Simulation summary

## Sn2Cu (Fm-3m)
DFT (PBEsol) results
G_VRH: 12.55 GPa
VRH-averaged elastic modulus E: 35.62 GPa
second-order elastic constant C11: 115.4 GPa
second-order elastic constant C12: 52.24 GPa
second-order elastic constant C44: 5.99 GPa
ν (Hill average): 0.419

## Zr2Sn3O10 (No. 65)
hybrid DFT (HSE06) results
computed Eg: 3.90 eV

## Ni6InAs (No. 123), (100) in-plane biaxial strain of +2.4%
DFT (PBE) results
mean atomic volume: 12.5 Å3/atom

## TiTa2W3 (P2/m), +2.4% biaxial strain in the (100) plane
DFT (r2SCAN) results
maximum distance from W to its first-shell neighbors: 3.268 Å
(100) out-of-plane strain: -2.138 %

## PbGeSi6 (No. 156)
DFT-LDA results
near-Fermi-level density of states (DOS, window half-width ≈ 0.2 eV): 0.162 states/eV per atom

## In4N3Cl3 (No. 8)
PET-MAD-S 1.6+D3(BJ) (machine-learned potential) results
mean atomic volume: 20.4 Å3/atom

## ScInGa2N4 (No. 6)
DFT (PBEsol) results
computed minimum direct energy gap: 1.318 eV

## TaWMo2Te8 (No. 156)
rev-vdW-DF2 results
mean atomic volume: 25.8 Å3/atom

## Ga2Al4As3Sb3 (No. 8), (100) in-plane biaxial strain of +1.5%
DFT (PBEsol) results
maximum distance from Sb to its first-shell neighbors: 2.687 Å
(100) out-of-plane strain: -1.511 %

## Cs2NaInCl6 (No. 225), (001) in-plane biaxial strain of -1.6%
DFT (PBE) results
electron band mass: 0.44 m_0

## orthorhombic CsPbBr3 (No. 62), (001) in-plane biaxial strain of -1.2%
PBE0 results
computed Eg: 4.46 eV

## W3MoS6Se2 (No. 156), uniaxial strain ∥ [11-20]: -1.5%
GFN1-xTB (tight binding) results
electron band mass: 0.92 m_0